First-principles data

We ran DFT-r2SCAN on H-decorated B_Si near the interface of SiO2 on Si(001), interface model 3 (d_int = 7.7 Å (in Si, from interface #1)) (remark: one site in one model; one charge is only metastable; the passivant doesn't stay bonded at the defect; its depth differs with its charge; the same calculation in HSE06 missed its lab check) and found that its ε(-1/-2) − E_VBM, Si is 1.32 eV.
We ran r²SCAN+rVV10//rev-vdW-DF2 on the reaction MoO(OH)Br2* + H* → MoOBr2* + H2O* on Si-terminated Mo5Si3(110) (remark: this method puts whole depositions too far uphill) and found that its reaction energy relative to isolated adsorbed species, without coadsorbate interactions is 0.90 eV.
We ran r²SCAN ΔSCF on the S–Sn complex (S(O)–Sn(Hf)) in monoclinic hafnia (charge -2, on the O site with 3 Hf at 2.04 to 2.14 Å, atom: Sn with 6 O at 2.15 to 2.69 Å and 1 S at 2.65 Å, part of the defect) (remark: such values missed their lab check, which had only other elements) and found that its Sn 3d binding energy minus that of tin substituting for hafnium in charge state 0 is -2.28 eV, its initial-state contribution to the Sn 3d core-level shift relative to substitutional Sn on the Hf site in charge state 0 is -1.98 eV and its final-state component of the Sn 3d CLS (vs. Sn_Hf with q = 0) is -0.30 eV.
When a slab model of the orthorhombic Pca21 Hf0.5Zr0.5O2 (001) surface (free-standing, 6 cation layers) (polar axis c, Hf and Zr in alternating planes, 1×2 cell, with 2 OH⁻ on the positive face and 2 H⁺ on the negative face, doped with 2 Sm for Hf and 1 O vacancy per 53 Å² cell, dopants in the middle layers) is calculated with r²SCAN+rVV10 (remark: not checked against measurements; the doped film is only metastable), the average effective coordination number of Sm is 5.9, the average bond length d_avg at the Sm site is 2.307 Å, the average Bader charge of Sm is 2.12 e, the nearest-neighbor Sm–Sm distance is 3.51 Å, the minimum distance between Sm and the oxygen vacancy is 1.85 Å and the average change in host bond vectors far from the dopant sites is 0.15 Å.